*Ru(C₂H₅) + *O → *Ru(C₂H₄) + *OH on Ru(0001); RPBE//rev-vdW-DF2 (remark: this method puts whole depositions too far uphill); reaction energy at infinite separation of the adsorbed species 0.85 eV
clean molybdenum (110) surface, reaction SiMe2(NMe2)2 → SiMe2(NMe2)* + NMe2* (SiMe2(NMe2)2 = bis(dimethylamino)dimethylsilane), supercell area of 1.12 nm²; optB88-vdW//r2SCAN+rVV10 (remark: not checked against measurements); ΔE, separated reactants → adsorbed products -2.16 eV